DFT results

crystal  case  method  remark  result
elementary step N<sub>2</sub>O* → N<sub>2</sub>* + O* on EtCp-covered Rh(111) (1.9 EtCp nm⁻²)  slab cell with a surface area of 1.57 nm²  harmonic transition-state theory on r2SCAN+rVV10//rev-vdW-DF2  the same calculation in rev-vdW-DF2 missed its lab check on clean surfaces' barriers; no saddle was found on the path; the slab's lower magnetic state isn't used  decadic logarithm of the forward rate coefficient in s⁻¹ at 200 °C 13.0; decadic logarithm of the forward rate coefficient in s⁻¹ at 300 °C 13.1; decadic logarithm of the forward rate coefficient in s⁻¹ at 400 °C 13.1; 300 °C reverse rate constant per site at unit coverages, log10(k/s⁻¹) -7.6; log10 of the probability of reaction per impinging gas molecule at 300 °C, provided the layer does not block it 0.0
dissociation of adsorbed CH<sub>3</sub>CH<sub>2</sub>OH into adsorbed CH<sub>2</sub>CH<sub>2</sub>OH and H on O-precovered Ru(0001) (9.8 O atoms per nm²)  slab cell with a surface area of 1.02 nm²  harmonic transition-state theory on optB88-vdW//rev-vdW-DF2  the same calculation in rev-vdW-DF2 missed its lab check on clean surfaces' barriers  decadic logarithm of the forward rate coefficient in s⁻¹ at 200 °C 1.7; decadic logarithm of the forward rate coefficient in s⁻¹ at 300 °C 3.4; decadic logarithm of the forward rate coefficient in s⁻¹ at 400 °C 4.7; 300 °C reverse rate constant per site at unit coverages, log10(k/s⁻¹) 10.5